With transition-state theory on rev-vdW-DF2//r²SCAN+rVV10 (no better than guessing on published processes), we obtain for the initial uptake of MoO2Br2 after the inhibitor bis(dimethylamino)dimethylsilane (100 Pa; a layer with a one-molecule gap in each cell wherever it stays) on bare Mo(110) vs. amorphous Si₃N₄ (4.3 nm⁻² NH₂, 4.3 nm⁻² NH) (precursor at 10 Pa) (remark: this method missed its lab check on sticking probabilities; first steps on ideal surfaces, not a film's selectivity; one patch of a glass that a learned potential made; the slab has a lower form; this approach missed its lab check on selectivity; uptake on Mo(110) is rough) a lg of the substrate-to-substrate uptake rate ratio, Mo(110) divided by Si₃N₄, T = 250 °C of 0.0, a lg of the substrate-to-substrate uptake rate ratio, Mo(110) divided by Si₃N₄, T = 400 °C of 0.1 and a lg of the substrate-to-substrate uptake rate ratio, Mo(110) divided by Si₃N₄, T = 550 °C of 0.3.